Simulation summary

formula & space group & system & theory & remark & Seebeck coefficient α for a doping density of 1e+18/cm³ at 600 K [μV/K] & Seebeck coefficient α for a doping density of 1e+19/cm³ at 600 K [μV/K] & Seebeck coefficient α for a doping density of 1e+20/cm³ at 600 K [μV/K] & Seebeck coefficient α for a doping density of 1e+21/cm³ at 600 K [μV/K] \\
\hline
trigonal Mo₂ScAgO₈ & #164 & valence-band holes & HSE06 + spin-orbit coupling & The holes are so heavy that they may hop rather than move in bands, which the calculation assumes & 848 & 650 & 451 & 251 \\
monoclinic Li₃Cs₂I₅ & #12 & valence-band holes & HSE06 + spin-orbit coupling & - & 617 & 420 & 231 & 82 \\
SrCa3Te4 & Cmmm & electrons & HSE06 + spin-orbit coupling & - & -569 & -372 & -184 & -55 \\
tetragonal AlAgGeTe₄ & #82 & conduction-band electrons & HSE06 + spin-orbit coupling & - & -471 & -276 & -112 & -60 \\
Mg2PtSi & P63/mmc & holes & r²SCAN + spin-orbit coupling & The undoped crystal's own electrons and holes change the coefficient by 10 μV/K or more up to 10²¹ per cm³ at 300 K, up to 10²¹ at 600 K and up to 10²¹ at 900 K, and the second set's often at heavier doping and lower temperature too. Those values hang on the overlap, and on giving electrons and holes the same relaxation time. HSE06 gives these bands no gap & 2 & 2 & 2 & 3 \\
monoclinic PbSe₃ & #11 & valence-band holes & HSE06 + spin-orbit coupling & - & 254 & 403 & 229 & 74 \\
trigonal V₂MgAg₂BaO₈ & #147 & valence-band holes & r²SCAN + spin-orbit coupling & - & 847 & 648 & 450 & 250 \\
orthorhombic strontium hydroxide & #62 & valence-band holes & r²SCAN + spin-orbit coupling & - & 794 & 596 & 398 & 205 \\
cubic zinc rhodium oxide & #227 & conduction-band electrons & HSE06 + spin-orbit coupling & - & -669 & -471 & -276 & -109 \\
monoclinic potassium hexachlorostannate & - & conduction-band electrons & HSE06 + spin-orbit coupling & - & -528 & -332 & -153 & -35 \\
monoclinic Sr₂NaIO₆ & #14 & conduction-band electrons & HSE06 + spin-orbit coupling & - & -515 & -319 & -141 & -37 \\
monoclinic Pb₂C₂O₄Cl₂ & #12 & conduction-band electrons & HSE06 + spin-orbit coupling & - & -732 & -534 & -337 & -146 \\